compound  symmetry  case  functional  remark  result
KBa$_{2}$SbO$_{5}$  Immm  -  DFT-PBEsol  -  elastic Debye temperature θ$_{D}$ 293.5 K
Sn4Ge2SeTe5  P3m1  -  DFT-PBEsol  -  formation energy from the elements -0.2 eV atom⁻¹
ordered Si$_{0.5}$Sn$_{0.5}$  P3m1  -  DFT-PBEsol  -  volume 27 Å^3/atom
In$_{2}$WO$_{6}$  P-31m  -  DFT (LDA)  -  Hill-averaged shear modulus G$_{H}$ 100.7 GPa; Young's modulus E in the Hill approximation 261.8 GPa; elastic modulus C$_{11}$ 351.8 GPa; elastic modulus C$_{12}$ 163.0 GPa; elastic modulus C$_{13}$ 162.3 GPa; elastic modulus C$_{33}$ 288.9 GPa
MgMn$_{4}$Se$_{2}$Te$_{3}$  I-4m2  -  SevenNet-0 (machine-learned potential)  without LO-TO splitting  highest phonon wavenumber at q = 0 (without LO–TO splitting) 239 cm^-1
Pb$_{3}$Sn$_{2}$S$_{4}$Se  R3m  (0001) plane strained biaxially by +1.6%  DFT-r2SCAN  -  volume 27 Å^3/atom
Mg2Cd5Se2Te5  R3m  -  DFT-r2SCAN  -  hole effective mass m$_{h}$* harmonically averaged over directions 0.310 m_0
Rb$_{2}$SrCdCl$_{6}$  Fm-3m  -  DFT-r2SCAN  -  volume 32 Å^3/atom
Ti4IrAg  P4/mmm  at 8 GPa  DFT-r2SCAN  -  computed energy gap 0.0 eV
Sc$_{2}$O  P-3m1  -  SevenNet-l3i5 (machine-learned potential)  -  formation energy from the elements -1.9 eV atom⁻¹
Ti2PtAl3  R-3m  -  DFT-r2SCAN  -  volume 16 Å^3/atom
MoB$_{3}$  R-3m  ε$_{biax}$ = +2.4% in the (0001) plane, all other strains zero  DFT-HSE06  without LO-TO splitting  highest phonon wavenumber at q = 0 (without LO–TO splitting) 881 cm^-1
ordered AlP$_{0.5}$As$_{0.5}$  P3m1  -  DFT-PBEsol  -  lowest ω$_{opt}$(Γ) (< 0 if imaginary) 82.39 cm^-1; directionally averaged lattice thermal conductivity κ$_{L}$ at 300 K 45.70 W/(m K); phonon thermal conductivity κ$_{ph}$ in the plane normal to c at 300 K 50.80 W/(m K); c-axis component of the lattice thermal conductivity tensor at 300 K 35.49 W/(m K); mean κ$_{lat}$ of the monoisotopic crystal at T = 300 K 45.70 W/(m K)
CsKCd$_{2}$P$_{2}$  P-3m1  -  DFT-PBEsol  -  formation energy from the elements -0.3 eV atom⁻¹
ordered MnSn$_{0.5}$Si$_{0.5}$  Cmmm  -  MACE-MPA-0 (machine-learned potential)  doubtful: it relaxed to a cell whose proportions differ from the given one's by over 8%  highest zone-center phonon frequency of the computed cell 258.1 cm^-1
LuTiSn  P4/nmm  -  DFT-PBEsol  -  compression modulus 87 GPa
CaLaGa$_{4}$  Imm2  -  DFT-PBEsol  -  elastic Debye temperature θ$_{D}$ 291.3 K
GaAlPAs  R3m  -2% strain applied along the [0001] axis  PET-MAD-S 1.6+D3(BJ) (machine-learned potential)  without LO-TO splitting  highest phonon wavenumber at q = 0 (without LO–TO splitting) 443 cm^-1
Ga3AlAs2Sb2  P3m1  -  DFT-PBEsol  -  lowest ω$_{opt}$(Γ) (< 0 if imaginary) 35.64 cm^-1
ordered CdS$_{0.8}$Se$_{0.2}$  Cm  +3% strain applied along the [010] axis  DFT-HSE06  -  longest center-to-vertex distance in the S coordination polyhedron 2.571 angstrom; average Poisson strain -1.072 %
Hf$_{2}$TiN  Immm  -  PET-OMat-S (machine-learned potential)  -  Hill-averaged shear modulus G$_{H}$ 69.72 GPa; Young's modulus E in the Hill approximation 179.6 GPa; ν (Hill average) 0.288; longitudinal wave velocity of the polycrystalline aggregate 4.693 km/s; transverse elastic wave velocity in the polycrystal 2.560 km/s; elastic Debye temperature θ$_{D}$ 335.0 K
CsBaAs  P4/nmm  -  DFT-PBEsol  -  formation energy from the elements -0.8 eV atom⁻¹
CaCuAl$_{6}$  P4/mmm  -  DFT-PBEsol  -  DOS near E$_{F}$ (about ±0.2 eV) 0.224 states/eV per atom; Hill-averaged shear modulus G$_{H}$ 45.07 GPa; Young's modulus E in the Hill approximation 112.3 GPa; elastic modulus C$_{11}$ 128.3 GPa; elastic modulus C$_{12}$ 23.61 GPa; elastic modulus C$_{13}$ 59.06 GPa
BaLu$_{2}$As$_{2}$  I4/mmm  -  DFT-HSE06  -  DOS near E$_{F}$ (about ±0.2 eV) 0.734 states/eV per atom; Hill-averaged shear modulus G$_{H}$ 16.59 GPa; Young's modulus E in the Hill approximation 43.30 GPa; elastic modulus C$_{11}$ 80.47 GPa; elastic modulus C$_{12}$ 21.51 GPa; elastic modulus C$_{13}$ 15.26 GPa
Ba$_{2}$InGaO$_{5}$  Ima2  -  DFT-PBEsol  -  ⟨ε$_{∞}$⟩ 4.390; orientationally averaged refractive index in the long-wavelength limit 2.095
RbMg4As3  P4/mmm  -  DFT-HSE06  -  computed energy gap 1.7 eV
BaSrZrNbO$_{6}$  F-43m  -  MACE-MPA-0 (machine-learned potential)  -  volume 15 Å^3/atom
Be$_{2}$Zn$_{3}$Se$_{3}$TeS  Cm  -  DFT-HSE06  -  crystallographic density D$_{x}$ 4.840 g/cc; avg. NN distance r$_{NN}$ 2.274 angstrom; unit cell dimension a 12.86 angstrom; b lattice parameter 3.903 angstrom; c-axis lattice parameter 9.525 angstrom; angle β between the conventional lattice vectors a and c 118.8 degrees
cubic RuTe$_{2}$  -  P = 3 GPa  WC  -  DOS near E$_{F}$ (about ±0.4 eV) 0.619 states/eV per atom
MgInF$_{6}$  Fm-3m  -  DFT-r2SCAN  -  DOS near E$_{F}$ (about ±0.2 eV) 1.298 states/eV per atom
Sb$_{3}$AlN$_{3}$P  P3m1  in the In$_{3}$AlN$_{3}$P lattice  DFT-PBEsol  -  DOS near E$_{F}$ (about ±0.2 eV) 0.387 states/eV per atom
CsRbCaI4  I4mm  -  DFT-r2SCAN  -  crystallographic density D$_{x}$ 3.594 g/cc; avg. NN distance r$_{NN}$ 3.264 angstrom; unit cell dimension a 6.115 angstrom; c-axis lattice parameter 18.93 angstrom; mean distance between the I site and its first-shell neighbors 3.078 angstrom